DFT results

Task: estimate the DFT (PBE) result for NiAs-type IrSn (space group P63/mmc).
Answer: ΔE_f -0.20 eV atom⁻¹

In the lab, ZrCl2 (phase not stated) shows a formation enthalpy of -1.79 eV/atom.
Task: estimate the r2SCAN+rVV10 result for ZrCl2 (space group P-1).
Answer: ΔE_f -1.96 eV atom⁻¹

Task: estimate the r2SCAN+D4 result for zircon-type ScAsO4 (space group I41/amd).
Answer: ΔE_f -2.53 eV atom⁻¹

Q: What does r2SCAN+U+rVV10 give for Br8K2Mn3 (space group R-3m)?
A: The ΔE_f is -1.47 eV atom⁻¹.

Q: What does DFT (r2SCAN) give for O6Pb2TeZn (space group R-3)?
A: The ΔE_f is -1.30 eV atom⁻¹.

Task: estimate the DFT (r2SCAN) result for CrV2O4 (space group I41/amd).
Answer: ΔE_f -2.37 eV atom⁻¹

Task: estimate the hybrid DFT (HSE06) result for ClO2STl (space group P21).
Answer: ΔE_f -1.01 eV atom⁻¹

Q: What does DFT (r2SCAN) give for O6Pa2Ra (space group P-3m1)?
A: The ΔE_f is -3.74 eV atom⁻¹.